Calculated properties

[r2SCAN meta-GGA] InP (indium phosphide), S(P)–Cd(In) complex, charge 0, atom: P with 1 Cd at 2.52 Å and 3 In at 2.53 to 2.54 Å, 2.5 Å from the defect: Bader charge of P (ground state) = -0.81 e, change in the Bader charge of P (from the perfect crystal) = 0.01 e